Simulation summary

Formula & Case & Method & Remark & Result \\
\hline
amorphous InGaZnO$_{4}$ & Zn atom (bonded to 4 O; 3.67 Å from the defect) at interstitial H (charge -1; as a hydroxyl; nearest metals Ga at 2.7 Å, In at 2.8 Å, In at 2.8 Å, Zn at 2.9 Å and In at 2.9 Å) & HSE06 on r2SCAN geometries & such values missed their lab check; a learned potential made the glass; it may ionize in a larger cell; metals trap two of the electrons, and in HSE06 such forms are almost never as stable as charge +1 & QCC C_Q for Zn-67 20.4 MHz \\
amorphous HfO$_{2}$ with 6.7×10¹⁴ OH/cm² & reaction Hf(NEtMe)4 → HfC12H32N4(H)* (in which the surface's O-H bond parts, with what it took from the surface in brackets; Hf(NEtMe)4 = tetrakis(ethylmethylamido)hafnium) at a full inhibitor layer of butylphosphonic acid (bound by BuPO3H2 + OH* → PC4H10O3* + H2O; 3.3 per nm²), 1.19 nm² cell & rev-vdW-DF2//r2SCAN+rVV10 & not checked against measurements; one patch of a glass that a learned potential made & ΔE$_{rxn}$ (separated reactants → adsorbed products) 0.09 eV \\
formation of the CCl$_{2}$Br⁺/Br⁻ ion pair in electron collisions with free CCl$_{2}$Br$_{2}$ molecules & - & CCSD(T)//ωB97X-D3(BJ) & not checked against measurements & 0 K thermochemical threshold energy 6.98 eV \\
aqueous cleavage of the Al-O bond of [Al(OH)3-OSi(OH)3]⁻ (a cluster model of a silicate of Al) by HF with H3O⁺ & 3 further explicit waters, etchant at 1 mol/L, its parts already together, a path on which the metal first binds the new group & PBE0-D3(BJ)/SMD//B3LYP-D4 & this method missed its lab check; the metal has fewer neighbors than in many solids, so may react far more easily than its film; the metal may hold too few waters; ωB97M-V's barriers on metals are below measured ones; forms with a further bridge, which can be much lower, were left out & ΔG‡ at 25 °C (maximum rise in G from the reactants or any prior minimum) 48.4 kJ mol⁻¹; log10 of the pseudo-first-order Eyring rate constant per bond in s⁻¹ at 25 °C and 1 mol/L preassociated etchant 4.3 \\
hydroxylated α-Al2O3(0001), with 15.3 bridging OH per nm² & surface O atom (bonded to H and Al, and to Mo of the adsorbate; donating 2 H bonds to O; 0.7 Å above the adsorbate-free surface's top heavy atom) beside intact adsorbed MoOCl4, coverage 0.73 per nm² & r2SCAN+rVV10 & a bond of the surface opens & d(O–H) 0.99 Å; d(O–Al) 2.12 Å; O–Mo bond length to the adsorbate 2.04 Å; minimum d(H···A) for hydrogen bonds donated to O 1.94 Å \\
AlMe2Cl adsorbed on bare zinc-blende ZnS(110) & coverage 0.82 per nm², intact & ωB97M-V//r2SCAN+rVV10 & the same calculation in r2SCAN+rVV10 missed its lab check; counts from the monomer, though the vapour can be largely dimers & adsorption energy, negative when adsorption is favourable -1.61 eV \\
unpassivated silicon (100) in the p(2×2) tilted-dimer structure & Cl atom (bonded to Ta; Cl-Ta 2.30 Å) of intact adsorbed TaCl5, coverage 0.85 per nm² & PBEsol ΔSCF on r2SCAN+rVV10 geometries & its lab check passed, but had no case like this; partly dissociated, with a bond stretched by over 18%; at best metastable, as a reacted form is lower; less sure, as electrons probably drifted into a level that the hole pulls down; a charge-transfer final state, so the main line may lie higher & chlorine 2p3/2 ionisation energy referred to the adsorbate-free surface's vacuum level after calibration against a single measured line 204.12 eV \\
monolayer MoS2, after replacing 8.6 S per nm² by 2 O each & 1.40 nm² cell & r2SCAN+rVV10 & a rebuilt layer, which a real surface needn't reach & mean net atomic charge (Bader) of added O with 3 Mo neighbors -1.01 e; mean O-Mo bond length for added O bonded to 3 Mo 2.055 Å \\